Computed values

At the r2SCAN level, orthorhombic O4SiSn in Cmmm, #65 (at 15 GPa) (remark: without LO-TO splitting) shows a maximum zone-center phonon frequency (no LO-TO splitting) of 930 cm⁻¹.
At the PBEsol level, cubic Bi7In8P in F-43m, #216 shows an InP–InBi mixing energy (F-43m endmembers as reference) of 32.32 meV atom⁻¹, a Poisson's ratio (Voigt–Reuss–Hill average) of 0.356, a vL (polycrystal) of 2.787 km/s, a speed of sound (shear waves, polycrystal) of 1.319 km/s and a Debye temperature ΘD from the average sound velocity of 133.6 K.
At the PBEsol level, triclinic LaO12Sc2Y5 in P1, #1 shows a formation energy from the elements of -3.62 eV per atom.
At the HSE06 level, orthorhombic BaYZn4 in Immm, #71 (remark: doubtful: it relaxed to a cell whose proportions differ from the given one's by over 8%; without LO-TO splitting) shows a maximum zone-center phonon frequency (no LO-TO splitting) of 161 cm⁻¹.